DFT results

ωB97M-V//r²SCAN+rVV10 predicts that the reaction O-SiH(NMe2)2* + H2O + H2O → O-SiH(NMe2)(OH)* + HNMe2 + H2O (co-reactant's ligand exchange; following O-H* + SiH(NMe2)3 → O-SiH(NMe2)2* + HNMe2; the grafted Si is bonded to one O of the surface) on α-cristobalite SiO2(101) surface with a single-silanol density of 4.9 nm⁻² (1.63 nm² supercell) (remark: not checked against measurements) has a co-adsorption energy of both molecules before reaction (negative if bound) of -1.25 eV, a reaction energy (from the separated reactants to the separated products) of -0.12 eV, a reaction energy (from the separated reactants to the separated products, at the best site found) of -0.51 eV, a reaction energy (from the separated reactants to the adsorbed products, before desorption) of -1.08 eV and a desorption energy of both gaseous products of 0.96 eV.
rev-vdW-DF2//r²SCAN+rVV10 gives the etch step (*Si)2(*SiH)Si(OH) + H2O(g) + H2O(g) → (*Si)2Si(OH)2 + *SiH2 + H2O(g) (H2O breaking the Si-Si dimer bond, with a second H2O as the proton's relay) on Si(100)-(2×1) slab fully H-capped at the dimers, one H per dimer atom (1.18 nm² supercell) (remark: not checked against measurements) a co-adsorption energy of both molecules before reaction (negative if bound) of -0.83 eV, a reaction energy (from the separated reactants to the separated products) of -0.97 eV, a reaction energy (from the separated reactants to the adsorbed products, before desorption) of -1.20 eV and a desorption energy of the gaseous product of 0.23 eV.